Computed values

| Crystal | Space group | Method | Lowest zone-centre optic mode frequency (negative when imaginary) [1/cm] |
|---|---|---|---|
| FeCoPtNi5 | P4/mmm | PET-OMat-S (machine-learned potential) | 116.3 |
| FeCoNi2 | Pmmm | SevenNet-0 (machine-learned potential) | 107.3 |